Calculated properties

Task: estimate the r2SCAN+rVV10 result for SnHgCu2TeSe3 in Cm.
Answer: formation energy -0.27 eV/atom

Q: What does r2SCAN give for NiFe3As4 in Pm?
A: The formation energy is -0.13 eV/atom.

Task: estimate the r2SCAN+rVV10 result for SnK2As2S6 in P-3.
Answer: formation energy -0.74 eV/atom

Q: What does rev-vdW-DF2 give for InBiS in C2/m?
A: The formation energy is -0.33 eV/atom.

Task: estimate the r2SCAN result for Ag4Mg4Ba5 in I4/m.
Answer: formation energy -0.17 eV/atom

Task: estimate the r2SCAN result for Tl3VO4 (thallium(I) orthovanadate) in Imm2.
Answer: formation energy -1.68 eV/atom

Task: estimate the r2SCAN result for RuAl2 in I4/mmm.
Answer: formation energy -0.75 eV/atom

Task: estimate the r2SCAN result for olivine-type InLiGeO4.
Answer: formation energy -1.98 eV/atom